Calculations on CuPtPS2 in Cmc21 with r2SCAN + spin-orbit coupling (remark: The undoped crystal's own electrons and holes change the coefficient by 10 μV/K or more up to 10¹⁹ per cm³ at 300 K, up to 10¹⁹ at 600 K and up to 10²⁰ at 900 K, and the second set's often at heavier doping and lower temperature too. Those values, of which some even have their sign reversed, hang on the gap, and on giving electrons and holes the same relaxation time. r2SCAN usually makes a gap too narrow. HSE06 gives these bands a gap of 0.71 eV) yield a undoped carriers of each sign (300 K) of 1.2e+18 per cm³, a undoped carriers of each sign (600 K) of 1.5e+19 per cm³ and a undoped carriers of each sign (900 K) of 5.5e+19 per cm³.

With HSE06 + spin-orbit coupling, we obtain for CuAlHfS4 in Imma, #74 a undoped carriers of each sign (600 K) of 1.1e+15 per cm³ and a undoped carriers of each sign (900 K) of 8.1e+16 per cm³.

Calculations on Pt2CuAl in P4/mmm, #123 with r2SCAN + spin-orbit coupling (remark: The undoped crystal's own electrons and holes change the coefficient by 10 μV/K or more up to 10²¹ per cm³ at 300 K, up to 10²¹ at 600 K and up to 10²¹ at 900 K, and the second set's often at heavier doping and lower temperature too. Those values hang on the overlap, and on giving electrons and holes the same relaxation time) yield a undoped carriers of each sign (300 K) of 2e+21 per cm³, a undoped carriers of each sign (600 K) of 2e+21 per cm³ and a undoped carriers of each sign (900 K) of 2.1e+21 per cm³.

With r2SCAN + spin-orbit coupling, we obtain for Cu3VSe2S2 in Cmm2, #35 (remark: The undoped crystal's own electrons and holes change the coefficient by 10 μV/K or more up to 10¹⁸ per cm³ at 900 K, and the second set's often at heavier doping and lower temperature too. Those values hang on the gap, and on giving electrons and holes the same relaxation time. r2SCAN usually makes a gap too narrow. HSE06 gives these bands a gap of 1.77 eV) a undoped carriers of each sign (600 K) of 1.4e+16 per cm³ and a undoped carriers of each sign (900 K) of 9.2e+17 per cm³.

Calculations on Ca3Cu2Zn2As4 in P-3m1, #164 with r2SCAN + spin-orbit coupling (remark: The undoped crystal's own electrons and holes change the coefficient by 10 μV/K or more up to 10¹⁸ per cm³ at 300 K, up to 10¹⁹ at 600 K and up to 10²⁰ at 900 K, and the second set's often at heavier doping and lower temperature too. Those values hang on the gap, and on giving electrons and holes the same relaxation time. r2SCAN usually makes a gap too narrow. HSE06 gives these bands a gap of 0.61 eV) yield a undoped carriers of each sign (300 K) of 2.2e+17 per cm³, a undoped carriers of each sign (600 K) of 5.2e+18 per cm³ and a undoped carriers of each sign (900 K) of 2.2e+19 per cm³.

With HSE06 + spin-orbit coupling, we obtain for Na3AlAs2 in Ibam, #72 a undoped carriers of each sign (900 K) of 2.8e+15 per cm³.

With HSE06 + spin-orbit coupling, we obtain for CuInP2Se6 in P-31c, #163 a undoped carriers of each sign (900 K) of 5.2e+16 per cm³.

Calculations on rock salt SrTe with r2SCAN + spin-orbit coupling yield a undoped carriers of each sign (900 K) of 7.3e+14 per cm³.